CuMg14AlO16 in P4/mmm, electrons by r²SCAN with spin–orbit coupling (remark: The undoped crystal's own electrons and holes change the coefficient by 10 μV/K or more up to 10¹⁸ per cm³ at 900 K, and the second set's often at heavier doping and lower temperature too. Those values hang on the gap, and on giving electrons and holes the same relaxation time. r2SCAN usually makes a gap too narrow. HSE06 gives these bands a gap of 2.36 eV) -> Seebeck coefficient at 900 K and a carrier concentration of 1e+18 cm⁻³ -482 μV/K, Seebeck coefficient at 900 K and a carrier concentration of 1e+19 cm⁻³ -310 μV/K, Seebeck coefficient at 900 K and a carrier concentration of 1e+20 cm⁻³ -134 μV/K
F2Ga in C2/c, #15, free holes by r²SCAN with spin–orbit coupling -> Seebeck coefficient at 900 K and a carrier concentration of 1e+18 cm⁻³ 732 μV/K, Seebeck coefficient at 900 K and a carrier concentration of 1e+19 cm⁻³ 534 μV/K, Seebeck coefficient at 900 K and a carrier concentration of 1e+20 cm⁻³ 336 μV/K, Seebeck coefficient at 900 K and a carrier concentration of 1e+21 cm⁻³ 145 μV/K